compound & case & method & remark & ΔE vs. wurtzite (B4) [meV per formula unit] \\
\hline
Ga/Y co-doped rocksalt AlN with 16.7% Ga and 16.7% Y on the cation sites & stress-free, Al$_{32}$Ga$_{8}$Y$_{8}$N$_{48}$ SQS supercell, one configuration & r2SCAN meta-GGA & the same calculation in r2SCAN+rVV10 missed its lab check & 437.7 \\